DFT results

DFT-r2SCAN predicts that Co8Ga (I4/mmm, #139) has a formation enthalpy of 0.0 eV/atom.

DFT-r2SCAN predicts that SrRhPdGe2 (I-4m2) has a formation enthalpy of -0.7 eV/atom.